{"compound": "Tl2SbOF5", "space_group": "I4mm, No. 107", "method": "r²SCAN+rVV10", "theoretical Eg (monolayer) [eV]": 2.64}
{"compound": "cadmium sulfide (CdS)", "space_group": "P63mc, No. 186", "system": "Ag at the Cd position, Wyck. 2b, frac. coords. 1/3 2/3 0.25", "method": "r²SCAN+rVV10 with HSE06 band edges", "remark": "further charges may be stable", "acceptor ionization energy (-1/0) [eV]": 0.97, "(-1/0) acceptor level below the conduction band [eV]": 1.21}